Cu1 Ni1 V2 [#123] by GGA-PBEsol → density of states within about 0.2 eV of the Fermi level 0.972 states/eV per atom, mean Fermi velocity 3.376 10⁵ m/s, shear modulus (Hill average) 70.96 GPa, Young's modulus (Hill average) 190.9 GPa, elastic constant C11 359.6 GPa, elastic constant C12 85.20 GPa
Al5N4P [I-4m2] by SCAN → density of states within about 0.2 eV of the Fermi level 0.046 states/eV per atom
Pd1 Ta1 [#129], +1.5% (001) biaxial strain by HISS → density of states within about 0.2 eV of the Fermi level 0.328 states/eV per atom, mean Fermi velocity 6.505 10⁵ m/s, energy relative to the unstrained cell 7.530 meV/atom, mean in-plane stress, positive in tension 4.917 GPa
Cu8 Ni1 Rh1 [#10] by PBEsol+SOC → density of states within about 0.2 eV of the Fermi level 0.548 states/eV per atom
BaMgIn3 [I-4m2], +1% biaxial strain in the (001) plane, other dimensions held by LDA (VWN) → density of states within about 0.2 eV of the Fermi level 0.358 states/eV per atom
Ba2 La1 S3 [#164], fixed Ca₂LaS₃ cell by r2SCAN+SOC → density of states within about 0.2 eV of the Fermi level 0.249 states/eV per atom
CSi2 [I41/amd] by LDA → density of states within about 0.2 eV of the Fermi level 0.203 states/eV per atom
Zr2SnN [R3m], on the lattice of Ti2SnN by LDA+SOC → density of states within about 0.2 eV of the Fermi level 0.298 states/eV per atom, mean Fermi velocity 6.903 10⁵ m/s
YAu4In [Cmmm] by BLYP → density of states within about 0.2 eV of the Fermi level 0.348 states/eV per atom
N1 Sn1 V3 [#221] by LDA → density of states within about 0.2 eV of the Fermi level 1.102 states/eV per atom
Cd1 Co2 P2 [#139], -0.75% (100) biaxial strain by GGA-PBEsol → density of states within about 0.2 eV of the Fermi level 0.601 states/eV per atom, energy relative to the unstrained cell 1.294 meV/atom, mean in-plane stress, positive in tension -2.075 GPa
Ti4 W1 [#87] by AM05 → density of states within about 0.2 eV of the Fermi level 1.617 states/eV per atom
Au1 Pt1 Ti1 [#129] by HSE → density of states within about 0.2 eV of the Fermi level 0.277 states/eV per atom
Ag1 Mg4 Sc1 [#123] by HSE → density of states within about 0.2 eV of the Fermi level 0.461 states/eV per atom
Al7 Ti1 [#225] by vdW-DF-C09 → density of states within about 0.2 eV of the Fermi level 0.659 states/eV per atom
B1 Ba1 Cu2 P1 [#107] by r²SCAN → density of states within about 0.2 eV of the Fermi level 0.426 states/eV per atom, Drude plasma energy (mean over directions) 4.174 eV, Drude plasma energy (in the basal plane) 4.799 eV, Drude plasma energy (along c) 2.492 eV, resistivity times mean free path, ρλ (mean over directions) 15.71 10⁻¹⁶ Ω m², resistivity times mean free path, ρλ (in the basal plane) 12.16 10⁻¹⁶ Ω m²
Zn3In2Te2 [R-3m], on the lattice of Ni3In2Te2 by LDA (remark: doubtful) → density of states within about 0.2 eV of the Fermi level 0.370 states/eV per atom
C2 Ge3 Si4 Sn1 [#44] by LAK → density of states within about 0.2 eV of the Fermi level 0.107 states/eV per atom
Ca3GaO [Pm-3m], -1.6% biaxial strain in the (001) plane by LDA → density of states within about 0.2 eV of the Fermi level 0.750 states/eV per atom
Hf2 O1 [#164] by r2SCAN+SOC → density of states within about 0.2 eV of the Fermi level 0.216 states/eV per atom, mean Fermi velocity 6.969 10⁵ m/s
Heusler MnCo2Si [Fm-3m], -1% biaxial strain in the (001) plane by LAK → density of states within about 0.2 eV of the Fermi level 0.264 states/eV per atom, mean Fermi velocity 6.071 10⁵ m/s, spin polarisation near the Fermi level 91.72 %, largest spin moment on one atom 3.195 μB; vs experimental value: unstrained MnCo2Si (Heusler, Fm-3m): ordered moment 3.57 μB (for Mn)
Pd1 Pt1 S1 Te3 [#156] by LDA → density of states within about 0.2 eV of the Fermi level 0.542 states/eV per atom
SrCa3Rh [Pm-3m] by r2SCAN+rVV10 → density of states within about 0.2 eV of the Fermi level 0.813 states/eV per atom
Sn2S2SeTe [P3m1] by LDA → density of states within about 0.2 eV of the Fermi level 0.236 states/eV per atom
NbHf3C4 [Pmmm] by LDA → density of states within about 0.2 eV of the Fermi level 0.224 states/eV per atom
Co1 In1 Mn2 [#216], -1.5% (111) biaxial strain by PBEsol+SOC (remark: not the ground state) → density of states within about 0.2 eV of the Fermi level 0.695 states/eV per atom, largest spin moment on one atom 3.406 μB, largest orbital moment on one atom, in size 0.063 μB
Rh2 Ti1 [#65] by r²SCAN → density of states within about 0.2 eV of the Fermi level 0.650 states/eV per atom
Cd1 Si1 Sr1 [#194] by optPBE-vdW → density of states within about 0.2 eV of the Fermi level 0.172 states/eV per atom
Mn5 Pt1 [#65] by AM05 (remark: doubtful: the run may have ended in a false, metastable or unconverged electronic or spin state) → density of states within about 0.2 eV of the Fermi level 1.677 states/eV per atom, largest spin moment on one atom 0.000 μB
Au7 Ni1 [#225] by MN12-SX → density of states within about 0.2 eV of the Fermi level 0.259 states/eV per atom
Ge3 Rh1 Sr1 [#107], at 2.5 GPa by r²SCAN → density of states within about 0.2 eV of the Fermi level 0.332 states/eV per atom
W3N2 [R-3m] by r2SCAN+SOC → density of states within about 0.2 eV of the Fermi level 0.447 states/eV per atom